At the r2SCAN level, Bi4Al2Ga3Sb [P1] shows a mean distance from Bi to its 4 nearest neighbours of 2.750 Å.